| formula | space group | theory | result |
|---|---|---|---|
| ullmannite-type PdSbSe | - | r²SCAN | shear modulus 35 GPa; Young's modulus 94 GPa |
| NbCuF8 | P2/c, #13 | HSE06 | computed band gap 3.73 eV |
| InHg2Ag3 | P-3m1, #164 | r²SCAN | net moment 0.00 μB per atom |
| Al6In6Ba3Si6O32F2 | P-1, #2 | r²SCAN | density 4.29 g/cm³; energy above competing phases 32 meV/atom; cohesive energy 5.85 eV/atom |